Computed values

HSE06 run on 4H-SiC (space group P63mc, #186), Al_Si-O_C associate, 4H polytype, charge 0, spin 1/2, on the hexagonal site of C and the quasi-cubic site of Si, about C1 symmetry, nucleus: Si with 3 C at 1.85 to 1.86 Å, with the most spin (remark: the isotropic part lacks core polarization) finished: smallest-magnitude principal value of the ²⁹Si hyperfine tensor = -292 MHz, median-magnitude eigenvalue of A(²⁹Si) = -293 MHz, ²⁹Si HF tensor principal value Aii (largest in magnitude) = -485 MHz
HSE06 run on alpha-quartz SiO2 (space group P3221, #154), C_O-S_O associate, charge +1, spin 1/2, about C1 symmetry, nucleus: Si with 3 O at 1.60 to 1.64 Å and 1 C at 1.86 Å, 1.86 Å from the atom with the most spin (remark: the isotropic part lacks core polarization) finished: smallest-magnitude principal value of the ²⁹Si hyperfine tensor = 28.5 MHz, median-magnitude eigenvalue of A(²⁹Si) = 33.8 MHz, ²⁹Si HF tensor principal value Aii (largest in magnitude) = 36.8 MHz
HSE06 run on beta-Si3N4, B_Si-Hf_Si associate, charge 0, spin 1/2, about Cs symmetry, nucleus: Si with 4 N at 1.69 to 1.76 Å, 1.76 Å from the atom with the most spin (remark: the isotropic part lacks core polarization) finished: smallest-magnitude principal value of the ²⁹Si hyperfine tensor = 23.2 MHz, median-magnitude eigenvalue of A(²⁹Si) = 23.6 MHz, ²⁹Si HF tensor principal value Aii (largest in magnitude) = 24.6 MHz
HSE06 run on HfSiO4 (space group I41/amd, #141), N_O-Si_Hf associate, charge 0, spin 1/2, about Cs symmetry, nucleus: Si with 3 O at 1.63 to 1.64 Å and 1 N at 1.78 Å, 1.78 Å from the atom with the most spin (remark: the isotropic part lacks core polarization) finished: smallest-magnitude principal value of the ²⁹Si hyperfine tensor = 31.5 MHz, median-magnitude eigenvalue of A(²⁹Si) = 32.9 MHz, ²⁹Si HF tensor principal value Aii (largest in magnitude) = 35.8 MHz
HSE06 run on HfZrO4 (space group Pc, #7), F_O-Si_Hf associate, polar orthorhombic phase, Hf and Zr in alternate (001) planes, charge 0, spin 1/2, on the O site with 2 Hf and 1 Zr at a mean 2.11 Å, about C1 symmetry, nucleus: Si with 3 O at 1.68 to 1.72 Å, part of the defect and with the most spin (remark: this charge is never the stable one; the isotropic part lacks core polarization) finished: smallest-magnitude principal value of the ²⁹Si hyperfine tensor = -1588 MHz, median-magnitude eigenvalue of A(²⁹Si) = -1591 MHz, ²⁹Si HF tensor principal value Aii (largest in magnitude) = -1764 MHz
HSE06 run on diamond cubic Si (space group Fd-3m), Ge on Si's site next to S on Si's site, charge +1, spin 1/2, about C3v symmetry, nucleus: Si with 1 S at 2.34 Å and 3 Si at 2.34 to 2.37 Å, 4.19 Å from the atom with the most spin, mean of 3 alike (remark: the isotropic part lacks core polarization) finished: smallest-magnitude principal value of the ²⁹Si hyperfine tensor = 1.64 MHz, median-magnitude eigenvalue of A(²⁹Si) = 1.76 MHz, ²⁹Si HF tensor principal value Aii (largest in magnitude) = -9.65 MHz
HSE06 run on sinoite (Si2N2O), F_O-N_O associate, charge +1, spin 1/2, about Cs symmetry, nucleus: Si with 3 N at 1.68 Å and 1 F at 1.78 Å, 3.17 Å from the atom with the most spin, mean of 2 alike (remark: the isotropic part lacks core polarization) finished: smallest-magnitude principal value of the ²⁹Si hyperfine tensor = 0.95 MHz, median-magnitude eigenvalue of A(²⁹Si) = 1.93 MHz, ²⁹Si HF tensor principal value Aii (largest in magnitude) = 2.27 MHz